DFT results

RPBE//rev-vdW-DF2 gives the reaction SiH3I* → SiH2I* + H* on Si-terminated C49-TiSi2(021) (axes a < c < b) (remark: not checked against measurements) a reaction energy at infinite separation of the adsorbed species of -1.04 eV. r²SCAN gives an O atom (neighbours Ga at 1.82 Å (which has 4 O), Zn at 1.93 Å (4 O), In at 2.11 Å (4 O); 2.73 Å from the defect) at an O vacancy (charge +1; the missing O was bonded to 1 In and 3 Zn; nearest metals In at 1.8 Å, Zn at 2.2 Å, Zn at 2.4 Å, Zn at 2.5 Å and Ga at 3.5 Å) in amorphous InGaZnO4 generated with a cooling rate of 270 K/ps (remark: a learned potential made the glass; it may ionize in a larger cell; this form is never the stable one in HSE06) a s-channel spin population in the atom's projector augmented-wave sphere of 0.009 electrons and an on-site p spin magnetisation within the PAW radius of 0.049 electrons. LAK on r2SCAN geometries gives an O atom (bonded to 1 Ga and 3 Zn; 2.34 Å from the defect) at interstitial H (charge -1; as a hydroxyl; nearest metals Zn at 2.4 Å, Ga at 2.4 Å, Zn at 2.6 Å, Ga at 2.9 Å and Zn at 3.2 Å) in amorphous InGaZnO_x (In/Ga/Zn molar ratio 1/3/6) (remark: such values missed their lab check; a learned potential made the glass; it may ionize in a larger cell; metals trap two of the electrons, and in HSE06 such forms are almost never as stable as charge +1) a ¹⁷O QCC (C_Q) of -2.17 MHz. PBEsol ΔSCF on r2SCAN+rVV10 geometries predicts that a surface Ge atom (bonded to 3 Ge, and to Si of the adsorbate; 0.5 Å below the adsorbate-free surface's top heavy atom) beside reacted SiHCl3 (split into Cl2HSi (on Ge) and Cl (on Ge)) on bare Ge(100), with buckled dimers (p(2×2)) (coverage 0.78 per nm²) (remark: its lab check passed, but had no case like this; a 3p hole stands in for the 3d one; other products may be lower) has a Ge 3d5/2 binding energy (referenced to the vacuum level of the adsorbate-free surface, calibrated to one measured line) of 33.91 eV and a XPS chemical shift of Ge 3d5/2 from the substrate component of 0.09 eV. HSE06 ΔSCF on r2SCAN+rVV10 geometries gives a C atom (in C3H6O2; bonded to 2 H and 2 C) of reacted EtCOOH (inserted into a surface Si-Si bond) on H-terminated Si(100)-(2×1) (one H per dimer atom) (θ = 0.85 nm⁻²) (remark: other products may be lower) a C 1s binding energy (referenced to the vacuum level of the adsorbate-free surface, calibrated to one measured line) of 289.72 eV. ωB97M-V/SMD//B3LYP-D4 gives the second Si–N cleavage intermediate of Si(OH)3-NH2 (SiN_x cluster model) in water with OH⁻ as the attacking species (1 further explicit water, etchant at 1 mol/L, associative path; at this point: adduct) a Wiberg bond order between the central Si and the leaving N of 0.37, an IAO atomic charge at the Si centre of 1.85 e and an IAO charge q(N) of the leaving atom of -0.77 e. r2SCAN + T-matrix and Boltzmann transport gives a Sb atom occupying an Al lattice site in AlN (N_defect = 1e20 cm^-3, charge state -2, free-carrier scattering omitted) (remark: this method missed its lab check on dopants that give free carriers; the defect's scattering is probably a little low) an average defect scattering rate of 2 THz phonons from the force-constant difference alone of 2.5 ns⁻¹, an average defect scattering rate of 3 THz phonons from the force-constant difference alone of 33 ns⁻¹, an average defect scattering rate of 4 THz phonons from the force-constant difference alone of 200 ns⁻¹, an average defect scattering rate of 6 THz phonons from the force-constant difference alone of 190 ns⁻¹, an average defect scattering rate of 8 THz phonons from the force-constant difference alone of 200 ns⁻¹ and an average defect scattering rate of 12 THz phonons from the force-constant difference alone of 160 ns⁻¹. HSE06 gives a F atom occupying an O lattice site in zircon-type HfSiO4 (charge 0, spin 1/2, about Cs symmetry, nucleus: Si with 4 O at 1.64 to 1.66 Å and 1 Si at 2.66 Å, 2.66 Å from the atom with the most spin) (remark: this charge is never the stable one; the isotropic part lacks core polarization) a ²⁹Si A-tensor principal component of least magnitude of 7.36 MHz, an intermediate-magnitude principal value of the ²⁹Si hyperfine tensor of 7.55 MHz and a ²⁹Si principal hyperfine coupling constant of largest magnitude of -14.5 MHz. r2SCAN-D4//ωB97X-D3(BJ) gives gaseous AlH2(SiMe3) (name: dihydrido(trimethylsilyl)aluminium) (remark: not checked against measurements) an ionization energy without geometry relaxation of 8.50 eV, an adiabatic ionization potential of 7.67 eV, a vertical electron affinity of 0.61 eV, an adiabatic electron affinity (EA_a) of 0.83 eV and a negative-ion vertical detachment energy of 1.36 eV. LDA on r2SCAN+rVV10 geometries predicts that a shorted capacitor of polar (Pca21) Hf0.5Zr0.5O2 (111) between Ru(0001) electrodes (6 cation planes thick, ordered alloy, hcp Ru strained to fit the film, abrupt single-domain model, polarization counted from cubic fluorite, with 1 O added for each outermost cation at its top interface, polarized toward the top interface) (remark: the same calculation in HSE06 missed its lab check) has an electron barrier height for polarization directed away from the interface of 1.57 eV, an n-type SBH (polarization into the interface) of 2.23 eV, an EF − EV at the interface that the polarisation points away from of 2.41 eV and a Φp (P pointing toward the interface) of 1.75 eV. harmonic transition-state theory on r2SCAN+rVV10//rev-vdW-DF2 predicts that the elementary step CH2CHCH* → CHCHCH* + H* at the Al/Rh-terminated (110) surface of RhAl (remark: the same calculation in rev-vdW-DF2 missed its lab check on barriers) has a decadic logarithm of the forward rate coefficient in s⁻¹ at 200 °C of 8.1, a decadic logarithm of the forward rate coefficient in s⁻¹ at 300 °C of 9.0, a decadic logarithm of the forward rate coefficient in s⁻¹ at 400 °C of 9.6 and a log10 of the reverse reaction rate per site in s⁻¹ at unit coverages and 300 °C of 8.3. rev-vdW-DF2 predicts that the reaction AlH(dmap)* → AlH* + dmap* on Al/Ni-terminated NiAl(110) (dmap: 1-dimethylamino-2-propoxide) has an Al–N distance in the transition state, breaking bond of 3.39 Å, a ν‡ (magnitude of the imaginary frequency, fixed slab) of 43 cm^-1, a q_ads(TS), net Bader charge of -0.03 e and a ΔE_ZPE‡ for the forward reaction of -0.08 eV. CCSD(T)//ωB97X-D3(BJ) predicts that electron-impact dissociative attachment of ZrF2(OH)2 gas forming ZrF(OH)2 and F⁻ (remark: not checked against measurements) has a 0 K thermochemical threshold energy of 3.38 eV. LAK on r2SCAN geometries gives an In atom (bonded to 6 O; 3.72 Å from the defect) at an O vacancy (charge 0; the missing O was bonded to 2 In, 1 Ga and 1 Zn; nearest metals In at 1.6 Å, In at 2.0 Å, Zn at 2.5 Å, Ga at 2.8 Å and Zn at 3.6 Å) in amorphous In-Ga-Zn oxide (In:Ga:Zn = 5:1:3) (remark: such values missed their lab check, which had only other elements; a learned potential made the glass) a quadrupole coupling constant C_Q of ¹¹⁵In of 187 MHz. PBE0-D3(BJ)//ωB97X-D3(BJ) gives the gas-phase dissociative ionization e⁻ + GaMe → Ga⁺ + CH3 + 2 e⁻ (remark: not checked against measurements) a 0 K thermochemical threshold energy of 8.64 eV. r2SCAN+rVV10 predicts that wurtzite AlN with B on 16.7% of the cation sites and Gd on 16.7% of the cation sites (stress-free, one quasi-random Al32B8Gd8N48 cell) has an average Bader charge of Al of 2.49 e, an average Bader charge of B of 2.25 e, an average Bader charge of Gd of 1.89 e and an average Bader charge of N of -2.35 e. harmonic transition-state theory on rev-vdW-DF2 predicts that the elementary step H2* → 2H* on Mo(110) in the presence of 2.7 N(CH3)2* per nm² (periodic surface cell of 1.12 square nanometres) (remark: this method missed its lab check on clean surfaces' barriers) has a log10 of the reverse reaction rate per site in s⁻¹ at unit coverages and 300 °C of 4.0 and a log₁₀ of the reaction probability per gas-surface collision at 300 °C, without blocking by the layer of 0.0. PBEsol on r2SCAN+rVV10 geometries predicts that a wurtzite AlN(0001) film sandwiched between two Mo(110) electrodes under short-circuit boundary conditions (film: 8 cation layers, single domain, electrodes: BCC Mo strained to film, interfaces: abrupt) (remark: not checked against measurements) has an E⊥ in the film (normal to the film plane, negative if opposing P) of 3.4 MV/cm. scalar-relativistic CCSD(T) predicts that the titanium–germanium neutral-atom pair in isolation (lowest state found, referenced to the free atoms) (remark: not checked against measurements) has an interatomic potential energy U(r) at r = 0.25 Å of 7674.1 eV, an interatomic potential energy U(r) at r = 0.3 Å of 4976.9 eV, an interatomic potential energy U(r) at r = 0.35 Å of 3415.9 eV, an interatomic potential energy U(r) at r = 0.4 Å of 2443.2 eV, an interatomic potential energy U(r) at r = 0.45 Å of 1714.0 eV and an interatomic potential energy U(r) at r = 0.5 Å of 1216.2 eV. HSE06 gives a Ce atom occupying a Si lattice site in beta-Si3N4 (remark: not checked against measurements) an emission linewidth at 300 K for hole capture by the -1 charge state of 0.65 eV. HSE06 predicts that a near-interface O vacancy in a-Al2O3/β-Ga2O3(-201) (3.1 Å into the β-Ga2O3 from interface 2, at a site bonded to 3 Ga, Fermi level at the VBM of β-Ga2O3, against O2 molecules) (remark: one site in one model; not checked against measurements) has a defect formation energy in charge state +2 of -1.98 eV, a defect formation energy in charge state +1 of 1.62 eV and a defect formation energy in charge state 0 of 4.71 eV. scalar-relativistic LDA gives the aluminum–zirconium neutral-atom pair in isolation (vs. Ecm, classical scattering on the repulsive part of V(r), lowest state found) (remark: not checked against measurements) a cross section for momentum transfer at an energy of 100 eV of 3.79 Å², a cross section for momentum transfer at an energy of 300 eV of 2.15 Å², a cross section for momentum transfer at an energy of 1000 eV of 1.03 Å² and a cross section for momentum transfer at an energy of 3000 eV of 0.486 Å². r²SCAN predicts that Ca on Ga's site in wurtzite GaN in P63mc has a nearest-neighbour Ca–N distance, charge state 0 of 2.20 Å, a Δr(Ca) from the lattice site, q = 0 of 0.16 Å, a nearest-neighbour Ca–N distance, charge state -1 of 2.20 Å and a Δr(Ca) from the lattice site, q = -1 of 0.02 Å. optB88-vdW//rev-vdW-DF2 predicts that the reaction Ru(Cp)* → Ru* + (Cp)* on Ru(10-11) (remark: this method puts whole depositions too far uphill) has a reaction energy at infinite separation of the adsorbed species of -0.03 eV.